(110) K2MnS2 surface (No. 72), top layer K, then S, from the bulk band edges
functional: HSE
ionization potential: 3.12 eV

ordered Hf0.5Zr0.5O2 (No. 7), Ta_{Hf}–La_{Zr} pair, chemically ordered alloy
functional: PBE0
remark: the host may rearrange around La_Zr–Ta_Hf(+2); the host may rearrange around La_Zr(+1)
binding energy (positive if they attract) (La_Zr(+1) + Ta_Hf(+1) → La_Zr–Ta_Hf(+2)): 0.05 eV

ordered Hg0.25Cd0.75S (No. 215), point defect In_{Cd}
functional: r2SCAN+rVV10 with HSE06 band edges
transition level above valence band (+1/0): 1.65 eV
transition level below conduction band (+1/0): 0.01 eV

Sc4Te4Se (C2/m), (31-2) surface, ending in Sc over Sc2Te4Se
functional: r2SCAN+rVV10
tensile surface stress averaged over directions: 1.2 N/m

Fe0.75V1.25O3 (No. 167), statistically disordered mixed crystal
functional: r2SCAN+U
mean sizes of spin moments in atomic spheres (V): 1.43 μB
mean sizes of spin moments in atomic spheres (Fe): 3.86 μB
mean sizes of spin moments in atomic spheres (O): 0.09 μB

dimagnesium silicate (P-3m1), Sm replacing Mg, Wyckoff position 1a (0, 0, 0)
functional: r2SCAN with HSE06 band edges
remark: further charges may be stable
emission width at 300 K (hole capture at charge 0): 0.62 eV

HfTe1.519S0.481 (No. 164), statistically disordered mixed crystal
functional: r2SCAN+rVV10
mixing energy: 15.9 meV/atom
interaction parameter: 0.131 eV per shared site
density: 7.29 g/cm³
volume above Vegard's law: 2.8 %

(20-1) HfTa5C4 surface (No. 12), top layer half a plane of Ta, then 2 C
functional: r²SCAN
work function: 3.96 eV